DFT results

compound; symmetry; case; theory; remark; result
Sr2CaNbO6 (strontium calcium niobium oxide); No. 14; neutral O vacancy (V_O) (site 1 of 3), pure-element reservoirs, 40-atom supercell; WC; doubtful: it includes the strain energy of another functional's geometry; ΔEf -0.3 eV
V-Pd compound VPd3; -; thin (111)-oriented layer, film thickness ~11 Å; DFT (r2SCAN); -; theoretical E_gap 0.0 eV
Sb2STe2; No. 10; -; HSE06+D3; -; volume 30 Å^3/atom
Y2MnAuC (yttrium manganese gold carbide); No. 123; B incorporated on the C sublattice (B_C), 1-in-6 replacement; DFT (r2SCAN); -; substitution energy E_sub 1.4 eV
Li2AgBiCl6 (lithium silver bismuth chloride); No. 146; -; GW (G0W0@r²SCAN); -; "theoretical maximum gap around the Fermi energy 4.889 eV; theoretical ε(lowest unoccupied) − ε(highest occupied) 4.889 eV"
GaSe (gallium selenide); No. 187; B incorporated on the Se sublattice (B_Se) (site 1 of 2), 1-in-16 replacement; MACE-MPA-0+D3(BJ) (machine-learned potential); -; substitution energy E_sub 3.7 eV
Ru4PdSi5 (ruthenium palladium silicide); No. 123; (110)-oriented surface, d_slab = 8.3 Å; r²SCAN+SOC; -; D(E) averaged from about 0.2 eV below to about 0.2 eV above EF 0.401 states/eV per atom
MnCo4; I4/m; (110) surface, 7.7 Å film; HSE12; -; "D(E) averaged from about 0.2 eV below to about 0.2 eV above EF 0.186 states/eV per atom; spin polarization near the Fermi level 12.34 %; largest on-site spin moment 4.022 μB"